[MACE-MPA-0 (machine-learned potential)] CaO6SnW (space group P312, no. 149): Voigt–Reuss–Hill shear modulus = 47.83 GPa, E_Hill = 123.8 GPa, single-crystal elastic constant C11 = 225.4 GPa, single-crystal elastic constant C12 = 107.8 GPa, single-crystal elastic constant C13 = 54.75 GPa, single-crystal elastic constant C33 = 107.2 GPa
[GGA-PBEsol] AgAl3As2Te2 (space group P-4m2, no. 115): calculated band gap Eg = 0.79 eV
[MS0] AlB2P2Sb (space group P3m1), on the lattice of GaB2P2Sb: calculated lowest direct bandgap = 1.318 eV
[GGA-PBEsol] CsRbGeF4Br2 (space group I-4m2): Voigt–Reuss–Hill shear modulus = 4.17 GPa, E_Hill = 11.37 GPa, Γ-point frequency of the computational cell's topmost phonon branch = 552.1 1/cm, mixing energy relative to Rb2GeF4Br2 and Cs2GeF4Br2 in the I4/mmm structure = 4.039 meV/atom, Voigt-Reuss-Hill Poisson ratio ν_VRH = 0.363, polycrystalline longitudinal elastic wave velocity vl = 2.309 km s⁻¹